Simulation summary

When the (001) surface of monoclinic LiAlSi2O6 (C2/c) (7.4 Å thick film) is calculated with HSE06, the calculated direct band gap is 4.877 eV.